reaction Mo(CH2CHCH2)Cp(CO)2(g) + 18 H2O(g) → Mo(s) + 10 CO2(g) + 23 H2(g) by ωB97M-V with measured sublimation enthalpies (remark: this method missed its lab check) => heat of reaction at 298 K (ΔH) 5.88 eV